{"formula": "gas-phase ligand exchange Al(CH3CH(CH3)O)(CH3)2 + SiH2Cl2 → Al(CH3CH(CH3)O)(CH3)Cl + SiH2ClCH3", "xc": "r2SCAN-D4//ωB97X-D3(BJ)", "remark": "not checked against measurements", "reaction enthalpy ΔHr (298 K) [kJ mol⁻¹]": -81.2}
{"formula": "homogeneous gas reaction in which CrO2Cl2 and BH3 swap ligands to yield CrH(O)2Cl and BH2Cl", "xc": "ωB97X-D3(BJ)", "ΔSTS (298 K, 1 bar, singlet, step 1 of 2, vs. separated reactants) [J/(mol K)]": -136.7, "ZPE(TS) − ΣZPE(separated reactants) for step 1 of 2 on the singlet path [kJ mol⁻¹]": 10.0}
{"formula": "HCl-induced splitting of Si(OH)3-OSiH3 (SiO2 model cluster) at its Si–O bond under aqueous conditions", "case": "3 further explicit waters, etchant at 1 mol/L, its parts already together, associative path", "xc": "PBE0-D3(BJ)/SMD//B3LYP-D4", "remark": "this method missed its lab check; a structure keeps a stray imaginary mode", "Gibbs free energy of the intermediate (adduct) relative to the separated reactants at 25 °C [kJ mol⁻¹]": 78.6}
{"formula": "hexagonal ScAuSi", "sg": "P-6m2", "case": "r2SCAN structure", "xc": "DFT-PBEsol", "⟨vF⟩ [×10⁵ m/s]": 4.43}
{"formula": "(100) 180° domain wall in orthorhombic Pca21 ZrO2", "case": "with the tetragonal pattern kept and the polar layers in register, strained across the polar axis by 0% along a and -3% along b", "xc": "LDA on r2SCAN+rVV10 geometries", "remark": "not checked against measurements", "domain wall energy [mJ/m²]": 289.3, "wall-migration barrier for the entire wall advancing one step, each O staying in its own cation tetrahedron [mJ/m²]": 75.0}
{"formula": "gas-phase reaction Ba(NEtMe)2 → BaH(NEtMe) + MeN=CHMe", "xc": "CCSD(T)//PBE0-D3(BJ)", "remark": "not checked against measurements; the saddle lies below the separated products", "one-step activation enthalpy at 298 K [kJ mol⁻¹]": 89.3}
{"formula": "asymmetric 48.2° grain boundary (5 -7 1)/(-1 -1 1) (Σ15) in fcc Cu", "xc": "DFT-PBEsol", "remark": "not checked against measurements", "grain-boundary energy γGB [J m⁻²]": 0.9}
{"formula": "t-HfO2 (space group P42/nmc) co-doped with 3.12% Gd and 3.12% Sc on cation sites plus 1.56% compensating V_O per O site", "case": "stress-free, one quasi-random Hf30GdScO63 cell", "xc": "DFT-PBEsol", "remark": "not checked against measurements; the tetragonal cell is distorted, and is tetragonal only on average", "smallest pseudocubic lattice constant [Å]": 5.058, "median of the three pseudocubic lattice parameters [Å]": 5.088, "largest pseudocubic lattice parameter [Å]": 5.164}